{"formula": "diplatinum silicide (Pt2Si)", "sg": "P31m, no. 157", "case": "neutral antisite Pt on the Si sublattice (site 2 of 2), 27-atom host supercell", "xc": "PBEsol", "average displacement of first-nearest-neighbor atoms away from the defect site [Å]": 0.109, "maximum host-atom displacement [Å]": 0.276}
{"formula": "InAlO3", "sg": "P6_3/mmc, no. 194", "case": "(10-10)-oriented surface, t_film = 11.3 Å", "xc": "PBE0@PBE", "CBM depth below vacuum [eV]": 3.56}
{"formula": "TiMoNH", "sg": "R3m, no. 160", "case": "(11-20)-oriented surface, t_film = 7.4 Å", "xc": "PBE", "work function φ [eV]": 3.61}
{"formula": "vacancy-ordered double perovskite cesium hexachloroplumbate(IV)", "case": "(111)-oriented surface, t_film = 12.5 Å", "xc": "HSE06@PBE", "CBM depth below vacuum [eV]": 5.31}